First-principles data

compound; system; theory; remark; thermodynamic threshold (T = 0 K) [eV]
gas-phase DEA reaction InCl₃(CO) + e⁻ → InCl₂(CO) + Cl⁻; -; ωB97M-V//ωB97X-D3(BJ); not checked against measurements; 0.26
reaction IrF(CO)₂(g) + e⁻ → IrF(CO)⁺(g) + CO(g) + 2e⁻; -; r2SCAN-D4//ωB97X-D3(BJ); "not checked against measurements; includes a large, rough spin-orbit shift"; 12.61
gas-phase dissociative ionization e⁻ + B(OiPr)3 → B(OiPr)2 + OiPr⁺ (rearranged) + 2 e⁻; -; B2GP-PLYP-D3(BJ)//ωB97X-D3(BJ); not checked against measurements; 11.42
gas-phase ion-pair formation e⁻ + SiH2=NH → SiH2N⁺ (rearranged) + H⁻ + e⁻; parent molecule: silanimine; B2GP-PLYP-D3(BJ)//ωB97X-D3(BJ); not checked against measurements; 11.13
gas-phase dissociative electron attachment e⁻ + Si(nBu)Cl3 → Si(nBu)Cl2⁻ + Cl; -; B2GP-PLYP-D3(BJ)//ωB97X-D3(BJ); not checked against measurements; 2.59
the gas-phase dissociative ionization e⁻ + Ru(EtCp)Me(CO)2 → Ru(EtCp)(CO)2⁺ (rearranged) + CH3 + 2 e⁻; -; ωB97M-V//ωB97X-D3(BJ); not checked against measurements; 8.88
electron attachment to an isolated GaCl₂(OSiH₃) molecule with dissociation into neutral GaCl₂ and the SiH₃O⁻ anion; -; PBE0-D3(BJ)//ωB97X-D3(BJ); not checked against measurements; 1.14
gas-phase dissociative electron attachment e⁻ + AlMeCl2 → AlCl2 + CH3⁻; -; ωB97M-V//ωB97X-D3(BJ); not checked against measurements; 3.61